First-principles data

Compound & Symmetry & Case & Theory & Remark & min. Al-N distance at max. stress (neighbors defined at zero strain) [angstrom] & Maximum Al–N bond length at peak stress (bonds as defined in the unstrained crystal) [angstrom] \\
\hline
aluminum nitride & No. 216 & in shear on (111) along [-1-12], other stresses relaxed & DFT (r2SCAN) & past the first instability in r2SCAN & 1.84 & 2.01 \\